{"formula": "Li2HfI6", "sg": "No. 146", "xc": "r²SCAN+rVV10", "E_f [eV per atom]": -1.17}
{"formula": "ThV2F8", "sg": "No. 89", "xc": "r²SCAN+U", "E_f [eV per atom]": -3.38}